Simulation summary

When SnLaKSe4 (#4) is calculated with r2SCAN, the magnetic moment is 0.0 μ_B/atom.